First-principles data

We ran DFT (PBEsol) on C2 Hf3 In2 Zr1 [P3m1] and found that its room-temperature resistivity is 12.8 μΩ-cm.
When Zr3Nb2WN6 [P3m1] is calculated with DFT (r2SCAN), the room-temperature resistivity is 119.6 μΩ-cm.
When Au1 Zn3 [P6_3/mmc] is calculated with DFT (PBEsol), the room-temperature resistivity is 5.9 μΩ-cm.
We ran DFT (PBEsol) on Ga1 La1 Pd1 [C2/m] and found that its room-temperature resistivity is 48.5 μΩ-cm.
Experimentally, Au2Al (phase not stated) has a resistivity of 13.1 μΩ cm. When Au2Al [Fm-3m] is calculated with DFT (PBEsol), the room-temperature resistivity is 5.8 μΩ-cm.
We ran DFT (PBEsol) on Ge1 Ta1 V1 [Fmmm] (in the TaNbGe lattice) (remark: doubtful) and found that its room-temperature resistivity is 114.2 μΩ-cm.
When Ir2PdAl3 [P4/mmm] is calculated with DFT (r2SCAN), the room-temperature resistivity is 6.0 μΩ-cm.
We ran DFT (r2SCAN) on In3 Sr2 Zn1 [Cm] (in the Sr2MgIn3 lattice) and found that its room-temperature resistivity is 44.1 μΩ-cm.
When W2RuNi [P4/mmm] is calculated with DFT (r2SCAN), the room-temperature resistivity is 14.0 μΩ-cm.
When Ga3 Ir1 Rh2 Sc3 [P-62m] is calculated with DFT (r2SCAN), the room-temperature resistivity is 37.3 μΩ-cm.
We ran DFT (PBEsol) on Au3 Mg2 Sc2 Zn1 [P-4m2] and found that its room-temperature resistivity is 17.9 μΩ-cm.
When In1 Pt1 Rh1 Zr1 [I-4m2] is calculated with DFT (r2SCAN) (remark: doubtful), the room-temperature resistivity is 31.2 μΩ-cm.